DFT results

When 2H-phase MoSe2 (P63/mmc) with 6.25% substitution of Te for Se (dopant density 2.0×10²¹ cm⁻³) (bulk layered crystal, periodic array of neutral dopants, at the undoped r2SCAN+rVV10 lattice, no spin-orbit coupling) is calculated with r2SCAN on r2SCAN+rVV10 geometries (remark: not checked against measurements), the electron–dopant scattering potential (rms matrix element × cell volume) for states 1.10 Å⁻¹ apart and 0.03 eV from the band edge is 11 eV Å³.

When Zn2SnO4 (P4122), with 6.25% of Zn replaced by Hf (1.5 × 10^21 cm^-3) (periodic array of neutral dopants, site beside 6 O, at the undoped r2SCAN lattice, site symmetry 2, no spin-orbit coupling) is calculated with LAK on r2SCAN geometries (remark: not checked against measurements; another form is close in energy, and other methods may prefer it), the electron–dopant scattering potential (rms matrix element × cell volume) for states 0.81 Å⁻¹ apart and 1.69 eV from the band edge is 24 eV Å³.

We ran TASK on r2SCAN geometries on MgZnO2 (space group 26, Pmc2₁) with an Al concentration of 6.6×10²⁰ cm⁻³ on Mg sites (3.12% of them) (ordered alloy, periodic array of neutral dopants, at the undoped r2SCAN lattice, no spin-orbit coupling) (remark: not checked against measurements) and found that its electron–dopant scattering potential (rms matrix element × cell volume) for states 0.56 Å⁻¹ apart and 0.78 eV from the band edge is 70 eV Å³.

When InP (F-43m) with Al on 3.12% of the In sites (6.1×10²⁰ cm⁻³) (periodic array of neutral dopants, at the undoped r2SCAN+rVV10 lattice, no spin-orbit coupling) is calculated with HSE06 on r2SCAN geometries (remark: not checked against measurements), the electron–dopant scattering potential (rms matrix element × cell volume) for states 0.93 Å⁻¹ apart and 0.90 eV from the band edge is 32 eV Å³.